{"formula": "VCr8", "sg": "I4/mmm", "case": "(100) surface, 8.5 Å film", "xc": "hybrid DFT (HSE06)", "work function [eV]": 4.11}
{"formula": "Sc2SbTe", "sg": "R-3m", "case": "(11-20)-oriented surface, 6.2 Å film", "xc": "HISS", "work function [eV]": 3.63}
{"formula": "LaAg2Al2", "sg": "I4/mmm", "case": "(100)-oriented surface, 4.5 Å film", "xc": "SOGGA", "work function [eV]": 3.83}
{"formula": "TaAu2Cu", "sg": "P4mm", "case": "(110)-oriented surface, 6.1 Å film", "xc": "DFT (r2SCAN)", "work function [eV]": 4.61}
{"formula": "Sn3P4", "sg": "R-3m", "case": "(11-20) surface, 6.1 Å film", "xc": "DFT (r2SCAN)", "work function [eV]": 4.43}
{"formula": "CoGa2", "sg": "Cmcm", "case": "(010) surface, 12.6 Å film", "xc": "MS-PBEl", "work function [eV]": 3.90}
{"formula": "Ba2As", "sg": "I4/mmm", "case": "(100) surface, 4.9 Å film", "xc": "DFT (r2SCAN)", "work function [eV]": 2.23}
{"formula": "full-Heusler HfNi2Sn", "sg": "Fm-3m", "case": "(110)-oriented surface, 11.0 Å film", "xc": "TM", "work function [eV]": 4.26}
{"formula": "WP2", "sg": "C2/m", "case": "(010) surface, 4.7 Å film", "xc": "DFT (PBEsol)", "work function [eV]": 4.97}
{"formula": "Li3YAs2", "case": "(10-10)-oriented film, about 11 Å thick (on the ordered crystal's own axes), with In for the outermost Li", "xc": "DFT (PBEsol)", "work function [eV]": 4.75}
{"formula": "MgPtCuIn", "sg": "F-43m", "case": "(110)-oriented surface, 4.5 Å film", "xc": "DFT (r2SCAN)", "work function [eV]": 3.83}
{"formula": "Hg2NbF6", "sg": "P-31m", "case": "(10-10) surface, 13.0 Å film", "xc": "DFT (r2SCAN)", "work function [eV]": 6.41}